[ωB97X-D3(BJ)] gaseous CuH2⁺, singlet, rearranged, cation of: copper dihydride: shortest copper–hydrogen distance = 1.786 Å, θ(H–Cu–H) = 25 °
[r²SCAN+rVV10] Cu(111) under a methylated silica monolayer that faces it with 2 metal-bound oxygens and 2 hydroxyl groups per Si8O12 cell, low-k dielectric model (remark: an idealized interface): minimum Cu–H interatomic distance = 2.26 Å, minimum Cu–O interatomic distance = 2.06 Å, minimum Cu–Si interatomic distance = 3.20 Å, work function including the monolayer's own dipole = 3.61 eV, Bader charge of the monolayer per cell = -1.43 e